{"formula": "CdCuZnTe3", "sg": "Imm2", "case": "+0.5% uniaxial strain along [010]", "xc": "PET-MAD-S 1.6 (machine-learned potential)", "mean atomic volume [Å^3/atom]": 29.3}
{"formula": "ScAlO3", "sg": "R3", "xc": "DFT (PBEsol)", "remark": "doubtful", "CBM effective mass [m0]": 2.27}
{"formula": "PHF2", "sg": "P2_12_12_1", "case": "-1% biaxial strain in the (001) plane", "xc": "DFT (LDA)", "calculated min. direct gap [eV]": 2.894}
{"formula": "wurtzite Si0.5Ge0.5", "sg": "P6_3mc", "case": "-3% uniaxial strain along [11-20]", "xc": "PET-OMAD-S (machine-learned potential)", "lowest Γ-point phonon frequency excluding acoustic modes (imaginary reported as negative) [cm-1]": 66.70}
{"formula": "In2Sc4AlN7", "sg": "Imm2", "xc": "revPBE", "calculated E_gap [eV]": 1.12}
{"formula": "ZnSn3O4", "sg": "P4mm", "case": "at 6 GPa", "xc": "rVV10", "mean atomic volume [Å^3/atom]": 15.7}
{"formula": "GeCP2H5I3", "sg": "Amm2", "case": "on the lattice of SnCP2H5I3", "xc": "LAK", "CBM effective mass [m0]": 0.41}
{"formula": "AlBNP", "sg": "P-6m2", "case": "-1% biaxial strain in the (0001) plane", "xc": "HSE06@PBE", "calculated min. direct gap [eV]": 0.758}
{"formula": "YInSnMoS8", "sg": "I-4m2", "xc": "PET-MAD-S 1.6 (machine-learned potential)", "mean atomic volume [Å^3/atom]": 25.3}
{"formula": "MnIr5In2B2", "sg": "P4/mbm", "xc": "DFT (PBE)", "cell parameter a [Å]": 9.674, "lattice constant c [Å]": 2.976}
{"formula": "In2AlN3", "sg": "Cmc2_1", "xc": "GLLB-SC", "hole eff. mass (directional harmonic avg.) [m0]": 0.432}
{"formula": "α-Ga2O3", "sg": "R-3c", "xc": "DFT (PBE)", "hole eff. mass (directional harmonic avg.) [m0]": 1.422}
{"formula": "ordered W0.25Mo0.75N", "sg": "P-6m2", "xc": "MACE-MPA-0 (machine-learned potential)", "shear modulus (VRH average) [GPa]": 218.2, "Hill Young's modulus EH [GPa]": 561.5, "maximum zone-centre vibrational frequency of the computational cell [cm-1]": 618.1, "energy relative to the P-3m1 ordering [meV/atom]": 0.511}
{"formula": "TaNb5C6", "sg": "R32", "case": "at 3 GPa", "xc": "DFT (PBE)", "calculated E_gap [eV]": 0.00}
{"formula": "ordered Mg0.25Cd0.25Zn0.5Se", "sg": "Pm", "case": "-0.8% biaxial strain in the (001) plane", "xc": "DFT (PBE)", "calculated E_gap [eV]": 1.10}
{"formula": "ordered Ge0.25Sn0.75S0.75Se1.25", "sg": "P3m1", "xc": "rev-vdW-DF2", "ρ_calc [g cm⁻³]": 5.269, "average nearest-neighbor distance ⟨dNN⟩ [Å]": 2.644, "cell parameter a [Å]": 3.742, "lattice constant c [Å]": 23.90, "average nearest-neighbor distance at the 6-coordinate Ge site [Å]": 2.578}
{"formula": "ordered Hf0.5Zr0.5TaSi2", "sg": "Pmm2", "case": "+3% biaxial strain in the (001) plane", "xc": "DFT (PBEsol)", "electronic density of states near the Fermi level (within about 0.2 eV) [states/eV per atom]": 0.410}
{"formula": "WMo5", "sg": "P2/m", "case": "-1.5% uniaxial strain along [100]", "xc": "EAM (force field)", "mean atomic volume [Å^3/atom]": 15.6}
{"formula": "ordered Ba0.5Sr0.5Hf0.5Ti0.5O3", "sg": "Pmmm", "case": "+1% biaxial strain in the (100) plane", "xc": "PET-OMAD-S (machine-learned potential)", "mean atomic volume [Å^3/atom]": 13.3}
{"formula": "ordered Hf0.25Zr0.25Ti0.5O2", "sg": "C222", "case": "-1.5% biaxial strain in the (001) plane", "xc": "DFT (PBEsol)", "maximum first-shell bond length around titanium [Å]": 1.975, "out-of-plane strain ε⊥ for the (001) orientation [%]": 1.783}
{"formula": "SnO", "case": "sheet, +3% uniaxial strain along a shortest lattice vector, other dimensions held", "xc": "HSE06@PBE", "calculated E_gap [eV]": 3.93}
{"formula": "CsBa2Co2F9", "sg": "R3m", "xc": "DFT (r2SCAN)", "largest single-site spin moment (m_max) [Bohr magnetons]": 2.740}
{"formula": "BiSbTe", "sg": "P3m1", "case": "+3% uniaxial strain along [1-100]", "xc": "PET-MAD-S 1.6 (machine-learned potential)", "strain energy per atom [meV/atom]": 2.561, "σ (uniaxial, tension positive) [GPa]": 0.888}
{"formula": "Pb2SSe", "sg": "C2/m", "xc": "PW91", "E_f [eV/atom]": -0.68}